Calculated properties

TaTiHf2Nb2Si4 (P2/m, #10) by DFT-LDA (remark: doubtful: it includes the strain energy of another functional's geometry) → formation energy from the elements -0.80 eV/atom
Sr2Y2NaAgSe6 (Amm2, #38) by DFT-LDA (remark: doubtful: it includes the strain energy of another functional's geometry) → formation energy from the elements -1.60 eV/atom
CaSnSeO6 (P312) by HSE06 hybrid DFT → formation energy from the elements -1.55 eV/atom
Sc5In3N8 (Immm) by BEEF-vdW (remark: doubtful: it includes the strain energy of another functional's geometry) → formation energy from the elements -0.99 eV/atom